Simulation summary

Within SG4, BiSbSe3 (space group C2/m) (remark: without LO-TO splitting) is found to have a top zone-centre optical mode of 188 cm⁻¹.

Within MACE-MPA-0 (machine-learned potential), Ga4Zn2Ir8MgLi (space group I4/mmm) (remark: without LO-TO splitting) is found to have a top zone-centre optical mode of 447 cm⁻¹.